First-principles data

Compound & Space group & Case & Functional & EA [eV] \\
\hline
monoclinic nickel diphosphide(001) surface & - & P-terminated, with Ni beneath, from the bulk band edges & r²SCAN & 4.96 \\
La3AsO3 & C2/m & (10-2) surface, ending in LaO3 over La, from the bulk band edges & HSE06 & 1.18 \\
ZnSc2S4 & Fd-3m & (110) surface, ending in half a plane of ScS2 over ZnScS2, from the bulk band edges & r²SCAN & 5.37 \\
Li₄NpO₅(110) surface & I4/m, #87 & Li-terminated, with O and Li beneath, from the bulk band edges & HSE06 & 2.57 \\
BaCa₂S₄Sr(001) surface & Imma, #74 & S-terminated, with SrCa beneath, from the bulk band edges & r2SCAN+rVV10 & 2.54 \\
Ga₂InN₃(110) surface & Cmc2₁, #36 & InGaN-terminated, with N beneath, from the bulk band edges & HSE06 & 3.81 \\
Ba₃NbOP₃(010) surface & Pnma, #62 & Ba-terminated, with P beneath, from the bulk band edges & r2SCAN+rVV10 & 1.95 \\
IrMg₃O₆(11-20) surface & R-3, #148 & O-terminated, with 2 Mg beneath, from the bulk band edges & HSE06 & 4.97 \\